amorphous SiO2 with 4.1×10¹⁴ OH/cm², HfCl4 adsorbed on a full inhibitor layer of trimethoxy(propyl)silane (bound by Si(nPr)(OMe)3 + H* → SiC5H13O2* + CH4O; 2.8 per nm²), less one molecule per cell,, 1.45 nm² surface unit cell
functional: ωB97M-V//r²SCAN+rVV10
remark: not checked against measurements; one patch of a glass that a learned potential made; the slab has a lower form
adsorption energy of the intact molecule, negative when bound: -1.37 eV